Computed values

When ordered In0.5Al2.5N2P (R3) is calculated with PET-OMat-S (machine-learned potential) (remark: without LO-TO splitting), the highest Γ-point phonon frequency is 790 cm-1. When MgCdZn4Te6 (P3m1) is calculated with DFT-PBEsol (remark: without LO-TO splitting), the highest Γ-point phonon frequency is 283 cm-1. We ran DFT-HSE06 on CsCdYF6 (P312) (remark: without LO-TO splitting) and found that its highest Γ-point phonon frequency is 449 cm-1. We ran DFT-PBEsol on RbO2Cl (Cmcm) (-1% biaxial strain in the (001) plane) (remark: without LO-TO splitting) and found that its highest Γ-point phonon frequency is 822 cm-1. We ran DFT-PBEsol on Li2CdSiSe2STe (Cm) (+0.8% biaxial strain in the (001) plane) (remark: without LO-TO splitting) and found that its highest Γ-point phonon frequency is 485 cm-1. We ran rVV10 on ZrP2O6F2 (P-3m1) (+3% biaxial strain in the (0001) plane, other dimensions held) (remark: without LO-TO splitting) and found that its highest Γ-point phonon frequency is 1054 cm-1. We ran DFT-r2SCAN on Ta3Pt4Cu (Pmmm) (using the Ta3Ru4Cu cell parameters) (remark: without LO-TO splitting) and found that its highest Γ-point phonon frequency is 254 cm-1. We ran DFT-PBEsol on Zn4InGaO7 (P63/mmc) (+2.4% (0001) biaxial strain, out-of-plane dimension fixed) (remark: without LO-TO splitting) and found that its highest Γ-point phonon frequency is 582 cm-1. When Cs6Te2SeS (P3) (on the lattice of Fr6Te2SeS) is calculated with DFT-PBEsol (remark: without LO-TO splitting), the highest Γ-point phonon frequency is 360 cm-1. When ordered Mg0.75Cd0.25O (Pmmm) is calculated with DFT-r2SCAN (remark: without LO-TO splitting), the highest Γ-point phonon frequency is 596 cm-1. When Sc3Sb2Se (Immm) (-3.6% uniaxial strain along [100], other dimensions held) is calculated with DFT-PBEsol (remark: without LO-TO splitting), the highest Γ-point phonon frequency is 268 cm-1. We ran rev-vdW-DF2 on SiSSe (Cmmm) (at 8 GPa) (remark: without LO-TO splitting) and found that its highest Γ-point phonon frequency is 593 cm-1. When Mg8Cu2AlZn (P422) (uniaxial strain ε = -0.5% along [001]) is calculated with SevenNet-l3i5 (machine-learned potential) (remark: without LO-TO splitting), the highest Γ-point phonon frequency is 294 cm-1. We ran PET-MAD-S 1.6 (machine-learned potential) on Ag3SO4F (P-43m) (at 16 GPa) (remark: without LO-TO splitting) and found that its highest Γ-point phonon frequency is 1113 cm-1. We ran DFT-PBEsol on Ti6PdSn (Pm-3) (remark: without LO-TO splitting) and found that its highest Γ-point phonon frequency is 319 cm-1. When TiTa2Nb3 (P4/mmm) (uniaxial strain ε = +3% along [110]) is calculated with DFT-HSE06 (remark: without LO-TO splitting), the highest Γ-point phonon frequency is 211 cm-1. We ran DFT-r2SCAN on CsVOBrCl3 (P1) (biaxial ε∥ = +2%, (100) plane) (remark: without LO-TO splitting) and found that its highest Γ-point phonon frequency is 1065 cm-1. We ran DFT-PBEsol on GePb3C3Sn (R3m) (remark: without LO-TO splitting) and found that its highest Γ-point phonon frequency is 582 cm-1. When Ni3Pb (P63/mmc) is calculated with MACE-MPA-0 (machine-learned potential) (remark: without LO-TO splitting), the highest Γ-point phonon frequency is 206 cm-1. When ZrTi2S5Se (Cm) is calculated with r2SCAN+rVV10 (remark: without LO-TO splitting), the highest Γ-point phonon frequency is 365 cm-1. When RbKPdBr4 (Pmmm) is calculated with PET-OMAD-S+D3(BJ) (machine-learned potential) (remark: without LO-TO splitting), the highest Γ-point phonon frequency is 259 cm-1. When BiInSe2 (R3m) is calculated with DFT-r2SCAN (remark: without LO-TO splitting), the highest Γ-point phonon frequency is 158 cm-1. We ran DFT-HSE06 on Zn3PdAg (C2/c) (at 7.5 GPa) (remark: without LO-TO splitting) and found that its highest Γ-point phonon frequency is 227 cm-1. We ran DFT-r2SCAN on NbB3 (R-3m) (remark: without LO-TO splitting) and found that its highest Γ-point phonon frequency is 853 cm-1.